crystal; symmetry; system; method; electron affinity [eV]
BiMgK; -; (100) film, about 7 Å thick (on the ordered crystal's own axes), with In for the outermost K; PBE+rVV10L; 4.3
orthorhombic ordered CdSe0.5S0.5(1 0 0) surface; Pmn2_1, No. 31; 4.3 Å film; AM05; 3.5